crystal & space group & system & method & remark & result \\
\hline
Pd$_2$W & I4/mmm & molybdenum on the tungsten site, 20% Mo-doped & r2SCAN & - & density of states within about 0.4 eV of the Fermi level 0.689 states/eV per atom \\
Cu₄Ge₂SeSTe₄ & Cm, monoclinic & - & r2SCAN & - & density of states within about 0.4 eV of the Fermi level 0.285 states/eV per atom; energy of mixing from Cu2GeSeTe2 and Cu2GeSTe2 in the Imm2 structure 1.318 meV/atom \\
Sn$_3$Ga$_2$Ti$_4$Ge$_3$ & Cm & - & OFR2 & - & density of states within about 0.4 eV of the Fermi level 0.411 states/eV per atom \\
TaWMoP3 & P-6m2 & Nb substituting for Ta (site 1 of 2), 1 in 6 & r2SCAN & - & density of states within about 0.4 eV of the Fermi level 0.415 states/eV per atom \\
PtBaGe$_3$ & I4mm & iron on the platinum site, substitution level 1/5 & r2SCAN+rVV10 & - & density of states within about 0.4 eV of the Fermi level 0.365 states/eV per atom \\
Ag$_5$Au & P-62m & - & vdW-DF-cx & - & density of states within about 0.4 eV of the Fermi level 0.276 states/eV per atom \\
MoMgF$_6$ & R-3 & neutral argon at an interstitial site, 32-atom simulation cell & vdW-DF-cx & - & density of states within about 0.4 eV of the Fermi level 0.484 states/eV per atom; spin polarisation near the Fermi level 99.99 %; net spin moment of the cell 8 μB; largest spin moment on one atom 1.689 μB \\
Ir$_2$TiZr$_5$ & P-4m2 & - & vdW-DF3-opt2 & - & density of states within about 0.4 eV of the Fermi level 1.236 states/eV per atom \\
Hf$_6$C$_3$O$_2$ & C2/m & - & HSE12s & - & density of states within about 0.4 eV of the Fermi level 0.238 states/eV per atom \\
AlCrTi$_4$C$_2$ & P-6m2 & magnesium on the titanium site (site 1 of 2), 6.25% Mg-doped & HISS & - & density of states within about 0.4 eV of the Fermi level 0.306 states/eV per atom; spin polarisation near the Fermi level 37.95 %; net spin moment of the cell 15.09 μB; largest spin moment on one atom 4.396 μB \\
Ge$_7$Si$_5$C$_2$ & R3m & phosphorus on the germanium site (site 7 of 7), 4.76% P-doped & HISS & - & density of states within about 0.4 eV of the Fermi level 0.077 states/eV per atom \\
ScNbPd14 & P4/mmm & Li substituting for Pd (site 2 of 5), 1 in 28 & r2SCAN & - & density of states within about 0.4 eV of the Fermi level 0.863 states/eV per atom \\
Zn$_4$Mg$_8$Sr & C2/m & neutral magnesium self-interstitial, 26-atom simulation cell & HSE06 & - & density of states within about 0.4 eV of the Fermi level 0.300 states/eV per atom \\
Ag$_2$TeSe$_4$ & Pbam & antimony on the selenium site (2-fold site), substitution level 1/16 & mBEEF & doubtful: the cells may differ in a second way, such as a distortion that only some of them made, so their differences needn't come from the stated change & density of states within about 0.4 eV of the Fermi level 0.398 states/eV per atom \\
Sc8CdAg3 & C2/m & - & PBEsol & - & density of states within about 0.4 eV of the Fermi level 1.471 states/eV per atom; energy of mixing from Sc2Cd and Sc2Ag in the I4/mmm structure 9.343 meV/atom \\
Au5Ag6In3 & P3m1 & Sn substituting for In (site 3 of 3), 11.1% Sn & PBEsol & - & density of states within about 0.4 eV of the Fermi level 0.289 states/eV per atom \\
AlNiRuTi & F-43m & manganese on the nickel site, substitution level 1/8 & r2SCAN & - & density of states within about 0.4 eV of the Fermi level 0.544 states/eV per atom \\
TiNbCSn & P-6m2 & - & TPSS & - & density of states within about 0.4 eV of the Fermi level 0.535 states/eV per atom \\
Ge$_3$BiGaTe$_6$ & Cm & - & HSE06 & doubtful: the average over energy may be far from the value at the Fermi level itself, and can even change the other way & density of states within about 0.4 eV of the Fermi level 0.279 states/eV per atom \\
sudovikovite (platinum diselenide) & - & neutral nitrogen at an interstitial site, 27-atom simulation cell & optB86b-vdW & - & density of states within about 0.4 eV of the Fermi level 0.233 states/eV per atom \\
Ga$_2$Ta$_3$Zr & Fmm2 & - & HSEsol & - & density of states within about 0.4 eV of the Fermi level 0.372 states/eV per atom \\
TiNb2Al2 & P4/mbm & neutral H interstitial, 30-atom cell & HLE17 & - & density of states within about 0.4 eV of the Fermi level 0.773 states/eV per atom \\
ZnRhSc$_2$ & Fm-3m & - & LDA & - & density of states within about 0.4 eV of the Fermi level 0.627 states/eV per atom \\
GdCo2Ge2 & I4/mmm & neutral Co vacancy, 30-atom cell & r2SCAN & doubtful & density of states within about 0.4 eV of the Fermi level 0.502 states/eV per atom; spin polarisation near the Fermi level 1.22 %; net spin moment of the cell 0.728 μB; largest spin moment on one atom 7.171 μB \\
CuNi$_9$Nb$_2$ & P4/mmm & - & rMS-RPBEl & - & density of states within about 0.4 eV of the Fermi level 0.704 states/eV per atom \\
In$_2$Rh$_3$Y$_3$ & P6$_3$/mcm & neutral vacancy on the yttrium sublattice, 32-atom simulation cell & HSE06 & - & density of states within about 0.4 eV of the Fermi level 0.490 states/eV per atom \\
Ge$_3$Si$_2$C & I-4m2 & neutral vacancy on the silicon sublattice, 54-atom simulation cell & r2SCAN & - & density of states within about 0.4 eV of the Fermi level 0.096 states/eV per atom \\
C11b AlCr$_2$ & I4/mmm & calcium on the chromium site, substitution level 1/18 & HSEsol & - & density of states within about 0.4 eV of the Fermi level 0.432 states/eV per atom \\
Nb$_5$Ta$_3$P$_8$ & Cm & - & optB88-vdW & - & density of states within about 0.4 eV of the Fermi level 0.238 states/eV per atom \\
Al$_4$N$_2$PAs & R3m & - & PBEsol & - & density of states within about 0.4 eV of the Fermi level 0.124 states/eV per atom \\
IrTiGe & P6$_3$/mmc & - & HSEsol & - & density of states within about 0.4 eV of the Fermi level 0.445 states/eV per atom \\
Cr3MnGa2 & P4mm & - & AM05 & - & density of states within about 0.4 eV of the Fermi level 0.797 states/eV per atom \\